Computed values

zirconium(IV) oxide [Pca2_1], (100) facet, 5.3 Å thick film by HSE06@PBE -> EA 2.89 eV; vs experimental value: ZrO2 (phase not stated): electron affinity 2.07 eV
CuInSSe [Cc], (010) surface, 8.1 Å film by DFT-PBE -> EA 4.41 eV